Computed values

Q: What does DFT (r2SCAN) give for C5N6 (space group P3221)?
A: The ε_elec from r2SCAN is 2.92.

Task: estimate the DFT (r2SCAN) result for the magnesium vanadium oxide Mg5VO6 (space group C2/m).
Answer: ΔEf -2.83 eV per atom

Q: What does r2SCAN+U give for the calcium vanadium oxide CaV3O6 (space group P42/nmc)?
A: The calculated density is 4.61 g cm⁻³, the signed distance to the hull of all other phases (positive above) is 44 meV/atom and the total DOS at the Fermi energy is 0.14 per eV per atom.

Task: estimate the DFT (r2SCAN) result for the calcium molybdenum nitride Ca3MoN4 (space group Pmn21).
Answer: cell volume per atom 16.3 Å^3/atom